At the r²SCAN+rVV10 with HSE06 band edges level, a Li_W center in 2H-WSe2 (at the chemical-potential limit giving the lowest formation energy, Δμ(Li) = -2.13 eV, Δμ(W) = -1.83 eV (elemental references)) (remark: an unsure finite-size correction; not checked against measurements) shows a charge-state -4 formation energy (E_F at the VB maximum) of 8.29 eV. According to r²SCAN with HSE06 band edges + a hydrogenic model with r²SCAN's band mass, a Zr_Ga center in alpha-Ga2O3 (at the chemical-potential limit giving the lowest formation energy, Δμ(Zr) = -4.57 eV, Δμ(Ga) = -0.17 eV (elemental references)) (remark: not checked against measurements) has a charge-state 0 formation energy (E_F at the VB maximum) of 2.21 eV.